Computed values

Ba2ZnO3 in Immm; r²SCAN; density: 6.317 g/cm³; mean distance to the nearest neighbour: 2.371 Å; lattice constant a: 3.459 Å; lattice constant b: 5.320 Å; lattice constant c: 11.09 Å; mean distance from the Ba site to its 6 nearest neighbours: 2.695 Å
Pd₂CuSn₄ in No. 166, at 3 GPa; r2SCAN+SOC; calculated band gap: 0.00 eV
CaGa₂O₄ (monocalcium gallate) in No. 227; WC; calculated band gap: 2.76 eV
InGaZnO4 in R3m, +1% biaxial strain in the (10-10) plane; SOGGA11; energy relative to the unstrained cell: 1.090 meV/atom; mean in-plane stress, positive in tension: 1.894 GPa